Computed values

corundum-type gallium oxide | PBE+D3(BJ) | computed minimum direct band gap: 2.568 eV [experiment: smallest direct gap = 5.32 eV (corundum)]